DFT results

O dangling bond (backed by one Ge) with added H near the interface of GeO2 on Ge(110), 1.6 Å into the amorphous GeO2 from interface 1 / DFT-r2SCAN (remark: one site in one model; shallow levels aren't counted; a lower structure may be missing) / stable charge state throughout the Ge band gap 0.00 e
beta-Ga2O3 (space group C2/m), Os on Ga's site, charge +1, spin 1, on the Ga site with 6 O at a mean 2.00 Å, about Cs symmetry, nucleus: O with 2 Ga at 1.86 to 1.97 Å and 1 Os at 1.99 Å, 1.99 Å from the atom with the most spin, mean of 2 alike / r2SCAN on HSE06 geometries (remark: in a test radical the isotropic part was over 25% off the all-electron value) / ¹⁷O hyperfine coupling (A_xx + A_yy + A_zz)/3 -8.17 MHz / anisotropic ¹⁷O hyperfine coupling constant b (A∥ = a + 2b) -7.07 MHz
adsorbed V monomer on ML 1T-ZrS2 / r2SCAN+rVV10 (remark: may depend on the cell and k-mesh) / adatom–S bond length (shortest) at the lowest-barrier diffusion transition state 2.29 Å / elevation above the unadsorbed surface's outermost atom at the activated state of the easiest hop 1.01 Å / atoms-in-molecules (AIM) charge at the saddle point of the minimum-barrier hop 1.11 e / unsigned Hirshfeld spin moment of the adatom in the transition state for the easiest hop 3.02 μB
N absorbed interstitially below the stepped Rh(211) surface, the most weakly bound atom of an adsorbed layer of 5.6 N atoms/nm² (4 per cell), with the others left on the surface, most stable site up to 2.15 Å deep / BEEF-vdW on rescaled rev-vdW-DF2 geometries (remark: the same calculation in rev-vdW-DF2 missed its lab check on pure metals; reference state: metastable, as a structure with two adatoms bonded lies lower) / energy with respect to surface-adsorbed N 0.62 eV
InP, V_In-O_P complex, charge -1, spin 1/2, about Cs symmetry, nucleus: In with 4 P at 2.54 to 2.58 Å, 2.55 Å from the atom with the most spin, mean of 2 alike / DD-PBE0 on HSE06 geometries (remark: the isotropic part lacks core polarization) / Fermi contact hyperfine parameter a of ¹¹⁵In -86.4 MHz / ¹¹⁵In anisotropic HF coupling A_aniso (A∥ = A_iso + 2A_aniso) 2.95 MHz
the sublimation 1/2 Al2(C7H17N2O)2(Me)4(s) → AlC9H23N2O(g) (C7H17N2O has SMILES CN(C)CC([O-])CN(C)C), molecular crystal, space group P-1, 1 formula unit per primitive cell, hypothetical packing copied from the In analogue, an ordered model of a disordered crystal / rev-vdW-DF2 (remark: this method missed its lab check on differences between like compounds; probably too high, as the crystal has no thermal expansion or disorder) / entropy of sublimation at 298 K and 1 bar 240 J/(mol K)
Si-substituted AlP (F-43m, P-site dopant fraction 6.25%, dopant concentration 1.5×10²¹ cm⁻³), periodic array of neutral dopants, at the undoped r2SCAN lattice, no spin-orbit coupling / LAK on r2SCAN geometries (remark: not checked against measurements; its carriers are neither clearly free nor bound; the valence band edge is ill-defined) / change in energy with doping of the lowest level arising from valence band edge splitting -0.385 eV / weight of the lowest split VBM level in the spectral function 32 % / dopant-induced energy shift of the second-lowest-lying state split from the valence-band edge 0.423 eV / weight of the second-lowest split VBM level in the spectral function 66 %
low quartz (SiO2), Zr_Si-Ga_Si complex, charge 0, spin 1/2, about C1 symmetry / r2SCAN on HSE06 geometries (remark: HSE06, which gave the structure, may spread the hole too far) / total gallium spin population -0.01 electrons / total oxygen spin population 1.02 electrons / total silicon spin population 0.00 electrons / total zirconium spin population -0.01 electrons
(001) facet of monoclinic HfO2 hydroxylated to 7.6 bridging OH sites per nm², band of the O-H stretch of OH bonded to two Hf and Mo (one mode per cell) at the reacting site after the step O-H* + MoO2Cl2 → O-MoO2Cl* + HCl, 1.1 nm² cell / rev-vdW-DF2 (remark: not checked against measurements; the product may have lower forms) / infrared band strength per cell for out-of-plane polarisation 5.2 km/mol
Ge/Ce co-doped tetragonal ZrO2 (P42/nmc) with 6.25% Ge and 6.25% Ce on the cation sites, stress-free, one quasi-random Zr28Ge2Ce2O64 cell / r2SCAN+rVV10 (remark: this method missed its lab check) / mean static dielectric constant at fixed strain 31.6 / smallest principal static relative permittivity, strain-clamped 29.5 / intermediate principal low-frequency dielectric constant at constant strain, ionic plus electronic 29.7 / highest principal static k value at fixed strain 35.5
pyridine on the bare InAs(110) surface, coverage 0.64 per nm², intact / r2SCAN+rVV10 / deformation energy of the surface 0.09 eV / E_def(adsorbate) 0.02 eV / interaction energy of the deformed adsorbate and surface -1.36 eV / non-local van der Waals contribution to the adsorption energy -0.30 eV
MoS2 (space group P63/mmc), 2H polytype, in shear on (0001) along [2-1-10], other stresses relaxed / rev-vdW-DF2 / shear component of the Cauchy stress at an imposed shear strain of 8.8% 0.63 GPa / shear component of the Cauchy stress at an imposed shear strain of 10.5% 0.52 GPa
AlN, Ti_Al-Li_Al complex, charge +1, spin 1, about C1 symmetry, nucleus: N with 3 Al at 1.89 to 1.92 Å and 1 Li at 2.16 Å, with the most spin / r2SCAN on HSE06 geometries (remark: the ground state is unsure; in a test radical the isotropic part was over 25% off the all-electron value) / a_iso(¹⁴N) 20.1 MHz / ¹⁴N anisotropic hyperfine constant b (A∥ = a + 2b) 16.5 MHz
monoclinic ZrO2, F_i-Nb_Zr complex, charge -2, spin 1, about C1 symmetry, nucleus: Zr with 7 O at 2.08 to 2.25 Å, 3.51 Å from the atom with the most spin / DD-PBE0 on HSE06 geometries / integrated spin magnetization in the atom's Voronoi volume 0.007 electrons
O_i point defect near the interface of a-SiO2 on a-InGaZnO4, 1.2 Å into the amorphous InGaZnO4 from interface 1, bonded to 1 In + 1 O at charge +2, bonded to 2 Ga + 1 In at charge -2 / DFT-HSE06 (remark: one site in one model; a metastable level; not converged with the cell's size; this method missed its lab check; includes rebonding) / vertical trap level E_T − E_V(a-InGaZnO4) for charge -1 → -2 3.51 eV / Franck-Condon shift in the final state of the -1 → -2 charge transition 1.95 eV / vertical trap level E_T − E_V(a-InGaZnO4) for charge -2 → -1 0.21 eV / Franck-Condon shift in the final state of the -2 → -1 charge transition 1.35 eV / mass-weighted displacement ΔQ between charge states -1 and -2 5.7 amu^½ Å
GaAs, V_Ga-Te_As complex, net spin 1 μB at charge -1 and 0 μB at charge -2 / DFT-r2SCAN (remark: depends on the cell's size) / mass-weighted displacement ΔQ between charge states -1 and -2 1.96 amu^½ Å / maximum displacement of any atom between the q = -1 and q = -2 geometries 0.09 Å
polar orthorhombic (Pca21) Hf0.5Zr0.5O2 with Ba on 3.12% of the cation sites and compensating vacancies on 1.56% of the O sites, (001) film at +1% biaxial strain, one quasi-random Zr16Hf15BaO63 cell, uniform polarization reversal with the polar and spacer layers swapping roles / HSE06 on r2SCAN+rVV10 geometries (remark: not checked against measurements; may be too low, as this method's own top may lie elsewhere) / activation barrier for ferroelectric switching 20.2 meV per formula unit
fluorinated rutile SnO2(110), with 9.3 F per nm², ligand transfer F* + AlCl2(CH3) → Cl* + AlFCl(CH3), which hands Cl to a top Sn atom (originally bonded to 5 O and 1 F), 1.29 nm² cell / HSE06-D3(BJ)//r2SCAN+rVV10 (remark: not checked against measurements; sensitive to the slab's thickness; the product has a lower form) / overall reaction energy, separated reactants to separated products 1.25 eV / energy of the desorbed gaseous product relative to its adsorbed state 2.95 eV
ZnO (space group P63mc), wurtzite structure, in compression along [10-10], other stresses relaxed / DFT-r2SCAN / smallest eigenvalue ρv² of the acoustic tensor under 14% compressive strain 5.4 GPa
fluorinated α-Al2O3(0001) (15.3 bridging F nm⁻²), recoil ejection of AlF3 from the surface, kick along the outward normal to the group AlF3 as a whole with ligands that it shared with its neighbours, which has 3 Al-O and 3 F-Al bonds to the surface and whose Al lies 0.84 Å below the highest atom, 1.37 nm² cell at 0 K / RPBE on r2SCAN geometries (remark: not checked against measurements) / frozen-geometry removal energy E_rem of neutral AlF3 6.57 eV
AlHF2(ads) → AlHF(ads) + F(ads) on Al-terminated NiAl(100) / RPBE//rev-vdW-DF2 (remark: this method puts whole depositions too far uphill) / Δ_rE for separately adsorbed species -0.31 eV
polar Pca2₁ phase of Hf0.25Zr0.75O2 with 6.25 cat.% Ti, stress-free, one quasi-random Zr23Hf7Ti2O64 cell, uniform polarization reversal with the polar and spacer layers swapping roles / DFT-r2SCAN (remark: the same calculation in r2SCAN+rVV10 missed its lab check; another path to the same state is lower; real films switch at far lower fields) / ideal coercive field from the steepest point of the switching energy profile, forward 9.9 MV/cm / theoretical intrinsic coercivity from the steepest slope of the polarization-reversal path, backward 10.2 MV/cm
the reaction RhCl(CO)2* → Rh(CO)2* + Cl* on Al/Rh-terminated RhAl(110) precovered with 15.8 Rh per nm², 1.01 nm² cell / harmonic transition-state theory on RPBE//rev-vdW-DF2 (remark: may be too fast, as any rise to the separated fragments isn't counted) / log10 of the reaction probability per gas-surface collision at 300 °C 0.0
clean InN(000-1)-2×2 with In adatoms, reaction GaCl3(g) → GaCl2* + Cl* (dissociative adsorption; GaCl2 goes to the In adatom and Cl to the N rest atom) at an adatom and the nearest rest atom (bare In and bare N), 1.30 nm² cell / r2SCAN+rVV10 / Ga–In distance for the bond formed in the reaction, in the product 2.58 Å / Cl–N distance for the bond formed in the reaction, in the product 1.77 Å